Hf2ZrWSi4 (space group Pmmm), at 12 GPa by DFT-PBE -> density of states within about 0.2 eV of the Fermi energy 0.531 states/eV per atom
Mo1 N4 Nb2 Ti1 (space group P2/m) by DFT-PBE -> density of states within about 0.2 eV of the Fermi energy 0.277 states/eV per atom